InGaZnO4 in the amorphous phase, O atom (bonded to 2 Ga and 1 Zn; 3.45 Å from the defect) at interstitial H (charge -1; as a hydroxyl; nearest metals Ga at 2.3 Å, In at 2.4 Å, Ga at 2.4 Å, Ga at 2.6 Å and In at 3.0 Å) by LAK on r2SCAN geometries (remark: such values missed their lab check; a learned potential made the glass; metals trap two of the electrons, and in HSE06 such forms are almost never as stable as charge +1; includes a lasting rearrangement of the glass) => ¹⁷O C_Q 4.42 MHz